DFT results

* BeSiP2 (I-42d): r²SCAN shear modulus 76 GPa, Young's modulus 183 GPa
* K3NaSn3Se8 (P4/nbm): DD-r2SCANH with spin-orbit coupling calculated band gap 2.85 eV; vs expt.: K3NaSn3Se8 (tetragonal): band gap 2.2 eV
* rhombohedral ordered In$_{1.5}$Ga$_{0.5}$O$_{3}$ (R-3): HSE calculated band gap 2.99 eV
* rhombohedral Y$_{3}$AsO$_{6}$ (R-3): r²SCAN calculated band gap 3.07 eV